formula; space group; case; experiment; theory; remark; result
Zr8C3N5; C2/m, no. 12; C2/m chemical order, 54% hetero-pairs; -; PET-OMat-S (machine-learned potential); -; formation energy from the elements -1.53 eV/atom
Mg3PAs; Cmme, no. 67; (100)-plane biaxial strain: -3%; -; HSE06@PBE; -; calculated energy gap 1.41 eV
Cd3ZnSe4; Pm; -; -; r2SCAN meta-GGA; -; CBM effective mass 0.10 m0
ordered Cd0.25Zn0.75Se; Pm, no. 6; -; -; PET-OMat-S (machine-learned potential); -; volume per atom 25.1 Å^3/atom
Li2TaNbO6; C2/c; -; -; DFT (PBE); doubtful: it includes the strain energy of another functional's geometry; total energy with respect to the C2-ordered phase -0.015 meV per atom
ordered Sn0.25Si0.75O2; C2, no. 5; -; -; rigid-ion Morse (force field); -; lowest optical-branch frequency at the BZ center (negative for an imaginary mode) 87.50 cm^-1
NbTi3Si4; Pmmm, no. 47; -; -; r2SCAN meta-GGA; -; volume per atom 14.8 Å^3/atom
SnC6; P6/mmm, no. 191; -; -; PET-OMat-S (machine-learned potential); doubtful: it relaxed to a cell whose proportions differ from the given one's by over 8%; formation energy from the elements 0.21 eV/atom
3R-WSe2; R3m, no. 160; -; WSe2 (P63/mmc): Young's modulus = 258.6 GPa (monolayer); rev-vdW-DF2; -; "VRH shear modulus G 35.61 GPa; Young's modulus (Voigt–Reuss–Hill average) 86.31 GPa; c11 191.3 GPa; c12 38.81 GPa; c13 14.16 GPa"
InGa3Se3S; P3m1, no. 156; +4.5% strain along [1-100], no Poisson relaxation; -; r2SCAN+rVV10; -; calculated minimum vertical band gap 0.739 eV
B2 MgSc; -; -; -; DFT (PBE); -; "D(E) averaged from about 0.2 eV below to about 0.2 eV above E_F 1.226 states/eV per atom; mean Fermi velocity ⟨v_F⟩ 3.116 10⁵ m/s"
Fe2Co3Ni3; P-4m2, no. 115; -; -; MEAM (force field); -; volume per atom 11.3 Å^3/atom
HfSnSe4; -; two-dimensional structure, uniaxial strain of -2% parallel to the shortest primitive vector; -; DFT (PBE); -; "lattice parameter a 3.678 Å; lattice parameter b 6.804 Å; average nearest-neighbor distance 2.694 Å; thickness excluding van der Waals radii 3.219 Å; shortest Se nearest-neighbour distance 2.676 Å; maximum distance from Se to its first-shell neighbors 2.817 Å"
PbZnO2; P4mm, no. 99; uniaxial strain ε = -1.2% along [110]; -; rev-vdW-DF2; doubtful; hole effective mass (harmonic mean over directions) 0.860 m0
h-BN; P63/mmc, no. 194; -; formation enthalpy = -60.2 kcal/mol (hexagonal, 298 K, fluorine combustion calorimetry); DFT (PBEsol); doubtful: it includes the strain energy of another functional's geometry; formation energy from the elements -1.32 eV/atom
GeSiCSn; Pmm2; at 10 GPa; -; RPBE; -; "D(E) averaged from about 0.2 eV below to about 0.2 eV above E_F 0.250 states/eV per atom; mean Fermi velocity ⟨v_F⟩ 8.803 10⁵ m/s"
PbGeS2Se2; -; sheet; -; DFT (PBE); -; D(E) averaged from about 0.2 eV below to about 0.2 eV above E_F 0.241 states/eV per atom
La3TiAl2O9; P4/mmm, no. 123; -; -; DFT (PBEsol); -; volume per atom 11.2 Å^3/atom
α-quartz-type CO2; -; pressurized to 7.5 GPa; -; DFT (PBE); -; CBM effective mass 1.10 m0
TaWS2Se2; P3m1, no. 156; -; -; r2SCAN+D3(BJ); -; formation energy from the elements -0.91 eV/atom
KBa6Sc; P-6m2; -; -; PW91; -; D(E) averaged from about 0.2 eV below to about 0.2 eV above E_F 2.001 states/eV per atom
Co3NiSi8; Cmmm, no. 65; pressurized to 16 GPa; -; PW91; -; D(E) averaged from about 0.4 eV below to about 0.4 eV above E_F 0.253 states/eV per atom
ScZnInO4; R3m; -; -; DFT (PBEsol); -; hole effective mass (harmonic mean over directions) 1.901 m0
Ga2AlAs3; P3m1; -0.75% biaxial strain in the (0001) plane; -; PBE0@PBE; -; calculated minimum vertical band gap 2.286 eV
InGaTe2; -; sheet; -; TPSS; doubtful; valence band maximum below the vacuum level 5.38 eV
GeC; P-6m2; -; -; DFT (PBEsol); -; "mean Fermi velocity ⟨v_F⟩ 10.13 10⁵ m/s; relative energy vs. the Cm polymorph 813.3 meV per atom"
ordered Zr0.5Ti0.5I4; C2, no. 5; -; -; r2SCAN+D3(BJ); -; "shortest I nearest-neighbour distance 2.574 Å; maximum distance from I to its first-shell neighbors 3.031 Å"
BaSrIn2O5; Cc, no. 9; uniaxial strain ε = +0.5% along [100]; -; r2SCAN meta-GGA; doubtful; hole effective mass (harmonic mean over directions) 0.721 m0
FeCoPdNi; Pmmm, no. 47; -3% strain along [100], no Poisson relaxation; -; MACE-MPA-0 (machine-learned potential); -; "E_strain 9.415 meV per atom; uniaxial tensile stress (negative in compression) -8.103 GPa"
LaZrAl8; C2/m, no. 12; -; -; DFT (PBEsol); -; formation energy from the elements -0.19 eV/atom
NaOH; P21/m, no. 11; -; -; DFT-LDA; -; calculated minimum vertical band gap 3.191 eV
NbTi3Si2Ge2; Pmmm; at 7.5 GPa; -; DFT (PBE); -; D(E) averaged from about 0.2 eV below to about 0.2 eV above E_F 0.581 states/eV per atom